DFT results

| Compound | Space group | System | Method | Lowest Γ-point phonon frequency excluding acoustic modes (imaginary reported as negative) [1/cm] |
|---|---|---|---|---|
| cubic ordered NaCd$_{0.5}$Zn$_{0.5}$F$_{3}$ | No. 225 | - | DFT-PBEsol | -136.4 |
| triclinic Sn$_{2}$H$_{7}$N$_{3}$O$_{2}$ | No. 2 | - | rVV10 | 32.23 |
| hexagonal SrGa$_{2}$ | No. 191 | uniaxially strained by +4.5% along [1$\bar{1}$00] | MACE-MPA-0 (machine-learned potential) | 82.03 |
| tetragonal Co$_{3}$Ni | No. 123 | - | PET-OMat-S (machine-learned potential) | 151.5 |
| tetragonal In$_{4}$AlP$_{3}$Bi$_{2}$ | No. 119 | - | DFT-PBEsol | 22.30 |
| tetragonal Pt$_{12}$AlSi$_{3}$ | No. 123 | - | DFT-PBEsol | -54.35 |
| tetragonal SrMg$_{4}$Ge$_{3}$ | No. 123 | - | DFT-PBEsol | 60.97 |
| hexagonal PtPd$_{3}$Ge$_{2}$ | No. 187 | - | PET-OMat-S (machine-learned potential) | -77.24 |